First-principles data

* SrPbZnO2ICl (Cm): hybrid DFT (HSE06) formation energy -1.72 eV per atom
* SrAu2 (Fd-3m): DFT (r2SCAN) formation energy -0.62 eV per atom
* LiAuSn (P63/mmc): DFT-PBEsol formation energy -0.46 eV per atom
* IrRh5Co4 (Cmmm): PET-OMat-S (machine-learned potential) (remark: not the ground state) formation energy 0.05 eV per atom
* CaZn2AlSi (Imm2): r²SCAN-L formation energy -0.35 eV per atom
* Cs2AlH5 (P4/mmm): SCAN (remark: doubtful: it includes the strain energy of another functional's geometry) formation energy -0.33 eV per atom
* ordered Cd0.25Zn0.75Te (P-43m): mBEEF formation energy -0.52 eV per atom
* Cd3ZnSe4 (I-42m): hybrid DFT (HSE06) formation energy -0.79 eV per atom
* CdGaSbTe (R3m): DFT-PBEsol formation energy -0.22 eV per atom
* SrCO3 (Imm2): SevenNet-0 (machine-learned potential) formation energy -2.29 eV per atom [lab value: SrCO3 (Pnma): formation enthalpy = -1218.4 kJ/mol, or -2.5255 eV/atom (298 K)]
* Zr6Ga2P (P-62m): AM05 formation energy -0.76 eV per atom
* CaAlSiN3 (P21): optB88-vdW (remark: doubtful: it includes the strain energy of another functional's geometry) formation energy -1.58 eV per atom
* In2B2AsBi3 (C2): SevenNet-0 (machine-learned potential) (remark: doubtful: it relaxed to a cell whose proportions differ from the given one's by over 8%) formation energy 0.39 eV per atom
* ScAl3Ir4 (Im-3m): DFT-PBEsol formation energy -0.96 eV per atom
* MgZrRhAl (F-43m): DFT-PBEsol formation energy -0.58 eV per atom
* FrLuSe2 (R-3m): PET-MAD-S 1.6 (machine-learned potential) formation energy -1.84 eV per atom